First-principles data

- monoclinic IGZO (InGaZnO4) in P2/m, O self-interstitial complexed with a Sn-on-Ga substitution, Ga and Zn ordered in rows, charge -1, Cs symmetry, local vibrational mode: the 2nd highest of 2 found about its light atoms, mainly a stretch of Sn-O: DFT-r2SCAN (remark: further local modes may be missing) share of the mode's kinetic energy (on the defect's O) 0.34, share of the mode's kinetic energy (on a nearby O, the highest in share of 3 such) 0.19, share of the mode's kinetic energy (on a nearby O, the 2nd highest in share of 3 such) 0.14, share of the mode's kinetic energy (on a nearby O, the 3rd highest in share of 3 such) 0.09, share of the mode's kinetic energy (on a Sn 1.93 Å from the defect's O) 0.02
- gaseous HfH3, name: hafnium trihydride: CCSD(T)//ωB97X-D3(BJ) (remark: not checked against measurements) vertical ionization energy 7.69 eV, adiabatic ionization energy 7.31 eV, vertical electron affinity 0.51 eV
- amorphous In-Ga oxide (In:Ga = 2:1), O atom (bonded to 2 In and 2 Ga; 3.63 Å from the defect) at an O vacancy holding two H (charge +2; as one H on metal and a hydroxyl; the missing O was bonded to 3 In and 1 Ga; nearest metals In at 2.1 Å, Ga at 2.1 Å, In at 2.4 Å, In at 2.6 Å and In at 3.3 Å): DFT-r2SCAN (remark: not checked against measurements; a learned potential made the glass; without the cell's charged background, about 0.2 eV higher per unit of positive charge; with the core hole its sign may differ) initial-state O 1s binding-energy shift (relative to its element's mean in the defect-free film) 0.95 eV, initial-state O 1s binding-energy shift (relative to the same atom without the defect) 0.07 eV
- indium arsenide (InAs), interstitial B atom, using elemental reference phases for the atomic chemical potentials: rev-vdW-DF2 with HSE06 band edges (remark: a lower state may be missing; not checked against measurements) formation energy with Fermi level in mid gap 3.20 eV, most stable charge with Fermi level in mid gap 1 e